Computed values

Formula	Case	Theory	Remark	Removal energy (at the easiest site found, with any ligands taken from the surface) [eV]
fluorinated α-Al2O3(0001), with 15.3 bridging F per nm², after adsorbing 1.5 HF per nm²	removal of one surface atom as H2O(g), 1.37 nm² cell	HSE06//r2SCAN+rVV10	not checked against measurements; a rebuilt layer, which a real surface needn't reach; an upper bound	0.75
initially bare Ge(100), with buckled dimers (p(2×2)), after adsorbing 15.6 F per nm²	removal of one surface atom as GeF4(g), 1.28 nm² cell	HSE06//r2SCAN+rVV10	not checked against measurements; a rebuilt layer, which a real surface needn't reach; an upper bound	0.82
initially clean Si(100)-p(2×2) with buckled dimers after adsorption of 1.7 HBr molecules per nm²	removal of one surface atom as SiBr2(g), 1.18 nm² supercell	r2SCAN+rVV10	not checked against measurements; an upper bound	5.72
(100)-(2×1) Si0.5Ge0.5 with a single H on each dimer atom, having adsorbed 4.9 HF per nm²	removal of one surface atom as SiF4(g), 1.23 nm² supercell	rev-vdW-DF2//r2SCAN+rVV10	not checked against measurements; a rebuilt layer, which a real surface needn't reach; an upper bound; one random arrangement of the alloy	1.88
restructured hydroxylated hexagonal La2O3(0001) carrying OH, following ligand exchange of 2.5 OH nm⁻² for Cl	removal of one surface atom as LaCl3(g), 1.20 nm² supercell	RPBE//r2SCAN+rVV10	not checked against measurements; an upper bound	4.17
rearranged OH-bearing amorphous SiO2 surface at an adsorbed HF coverage of 4.1 nm⁻²	removal of one surface atom as SiF4(g), 1.45 nm² supercell	r2SCAN+rVV10	not checked against measurements; a rebuilt layer, which a real surface needn't reach; an upper bound; one patch of a glass that a learned potential made	4.47
fluorinated (0001) surface of wurtzite ZnO (initial bridging F coverage 5.6 nm⁻²) at an adsorbed HF coverage of 5.5 nm⁻²	removal of one surface atom as ZnF2(g), 1.08 nm² supercell	HSE06//r2SCAN+rVV10	not checked against measurements; a rebuilt layer, which a real surface needn't reach; an upper bound; the polar slab has an unscreened field	3.85
clean (110) surface of InP following HF adsorption to a coverage of 0.7 molecules/nm²	removal of one surface atom as InF(g), 1.47 nm² supercell	RPBE//r2SCAN+rVV10	not checked against measurements; an upper bound	1.55